{"formula": "GaAlF6", "sg": "Imma", "xc": "DFT-r2SCAN", "energy of formation [eV/atom]": -3.37}
{"formula": "ZnSnTcN3", "sg": "C222", "xc": "DFT-r2SCAN", "energy of formation [eV/atom]": 0.17}